Calculated properties

- tetragonal Cd3BeSe4 [I-42m], neutral V_Se, Se-rich: r2SCAN+rVV10 energy of formation 2.68 eV
- FeZrF6 [P-1], neutral Fe vacancy, Fe-rich: r2SCAN+U energy of formation 3.32 eV
- double perovskite Ca2FeWO6 [P21/c], neutral O vacancy, O-rich: r2SCAN+U energy of formation 5.81 eV
- MgMnSi2O6 [C2/c], neutral O vacancy, O-rich: r2SCAN+U energy of formation 5.97 eV
- cubic ordered Mg0.25Cd0.75Te [P-43m], neutral V_Cd, Cd-rich: r2SCAN+rVV10 energy of formation 3.14 eV
- tetragonal CuCd2InS4 [I-42m], neutral V_Cd, Cd-rich: r2SCAN energy of formation 2.51 eV
- hexagonal Ni12Pt2Si7 [P-6], neutral V_Pt, Pt-rich: PBEsol energy of formation 0.94 eV
- triclinic Mg4TiN4 [P-1], neutral V_N, N-rich: r2SCAN energy of formation 3.56 eV
- cubic Y2ZnS4 [Fd-3m], neutral V_S, S-rich: r2SCAN energy of formation 3.29 eV
- monoclinic Cu2GeTe2S [Cc], neutral V_Cu, Cu-rich: r2SCAN energy of formation 0.26 eV
- monoclinic HfSnO4 [P2/c], neutral V_Hf, Hf-rich: r2SCAN energy of formation 17.06 eV
- tetragonal FeNi4Pt4 [I4/mmm], neutral V_Ni, Ni-rich: r2SCAN energy of formation 1.49 eV